First-principles data

| Formula | Space group | Case | Theory | Result |
|---|---|---|---|---|
| Fr2GeAs2 | C2/c | neutral germanium-on-arsenic antisite defect (GeAs), 30-atom simulation cell | DD-RSH-CAM | calculated maximum bandgap in the neighbourhood of the Fermi energy 1.250 eV; calculated highest occupied to lowest unoccupied eigenvalue gap 1.250 eV; net spin magnetisation per cell 1 μB; maximum local spin moment 0.294 μB |
| TiNb2 | I4/mmm | - | optB86b-vdW | electronic DOS in a window of about ±0.4 eV centered on the Fermi energy 1.605 states/eV per atom |
| (010) CdHg4S5 surface | Cm | slab thickness = 6.2 Å | GGA-PBEsol | surface formation energy 0.31 J m-2 |
| (100) FePd3Cu surface | Cmcm | slab thickness = 3.9 Å | r2SCAN+rVV10 | electronic DOS in a window of about ±0.2 eV centered on the Fermi energy 0.558 states/eV per atom; maximum local spin moment 3.604 μB |